Calculated properties

P4/mcc TaTe4(100) on P4/ncc Sr3SiO5(101) | r2SCAN+rVV10 with HSE06 band edges (remark: this method failed a lab check: a barrier's change between two metals on one substrate) | n-type Schottky barrier 3.63 eV | p-type Schottky barrier 1.98 eV
hexagonal TaB2(0001) deposited on tetragonal Cu2ZnGeS4(001) | r2SCAN+rVV10 with HSE06 band edges (remark: this method failed a lab check: a barrier's change between two metals on one substrate) | n-type Schottky barrier 0.834 eV | p-type Schottky barrier 0.827 eV
face-centered cubic Pt(110) deposited on trigonal GeO2(10-11), coincidence cell 4 | r2SCAN+rVV10 with HSE06 band edges (remark: this method failed a lab check: a barrier's change between two metals on one substrate) | n-type Schottky barrier 2.09 eV | p-type Schottky barrier 3.34 eV
Cu(001) on Al2O3(0001) (corundum structure) | r2SCAN+rVV10 with HSE06 band edges | n-type Schottky barrier 4.88 eV; vs expt.: Cu on Al2O3 (amorphous): Schottky barrier for electrons 3.6 eV (ALD film on (100) Si, not crystallized, internal photoemission)
face-centered cubic Pt(100) deposited on monoclinic TaON(111) | r2SCAN+rVV10 with HSE06 band edges (remark: this method failed a lab check: a barrier's change between two metals on one substrate) | n-type Schottky barrier 0.901 eV | p-type Schottky barrier 2.18 eV
hexagonal SrAg5(11-21) deposited on cubic MnS(100) | r2SCAN+rVV10 with HSE06 band edges (remark: this method failed a lab check: a barrier's change between two metals on one substrate) | n-type Schottky barrier 1.06 eV | p-type Schottky barrier 1.76 eV
face-centered cubic Pt(110) deposited on tetragonal AlInP2(100) [zincblende (110)] | r2SCAN+rVV10 with HSE06 band edges (remark: this method failed a lab check: a barrier's change between two metals on one substrate) | n-type Schottky barrier 1.20 eV | p-type Schottky barrier 0.990 eV
film of TiSi2 on CdS(10-10) | r2SCAN with HSE06 band edges (remark: this method failed a lab check: a barrier's change between two contacts on one III–V crystal; this method failed a lab check: a barrier's change between two nitrides or other such compounds on Si or Ge) | n-type Schottky barrier 0.162 eV | p-type Schottky barrier 2.00 eV
Fm-3m Au(110) on Ima2 Ba2In2O5(100) | r2SCAN+rVV10 with HSE06 band edges (remark: this method failed a lab check: a barrier's change between two metals on one substrate) | n-type Schottky barrier 1.29 eV | p-type Schottky barrier 0.892 eV
tetragonal TiAl3(001) deposited on cubic GaSb(100) | r2SCAN+rVV10 with HSE06 band edges (remark: this method failed a lab check: a barrier's change between two metals on one substrate) | n-type Schottky barrier 0.686 eV | p-type Schottky barrier -0.0714 eV
body-centered cubic V(100) deposited on tetragonal AgLaOS(001), coincidence cell 2 | r2SCAN+rVV10 with HSE06 band edges (remark: this method failed a lab check: a barrier's change between two metals on one substrate) | n-type Schottky barrier 0.839 eV | p-type Schottky barrier 1.55 eV
Cmcm ZrSi2(010) on R-3m BaTiF6(10-10) | r2SCAN+rVV10 with HSE06 band edges (remark: this method failed a lab check: a barrier's change between two metals on one substrate) | n-type Schottky barrier 0.540 eV | p-type Schottky barrier 6.10 eV